{"compound": "amorphous gallium-zinc oxide (1:5 Ga:Zn)", "system": "Zn atom (bonded to 4 O; 3.04 Å from the defect) at interstitial H (charge -1; as H on metal; nearest metals Zn at 1.7 Å, Zn at 2.0 Å, Zn at 2.4 Å, Zn at 2.5 Å and Zn at 2.9 Å)", "method": "LAK on r²SCAN geometries", "remark": "such values missed their lab check; a learned potential made the glass; usually not the lowest form at this charge; the sign means little, as η is near 1", "C_Q(⁶⁷Zn) [MHz]": -21.3}